{"formula": "Pb6Se4S", "sg": "C2", "xc": "DFT (r2SCAN)", "E_form [eV per atom]": -0.51}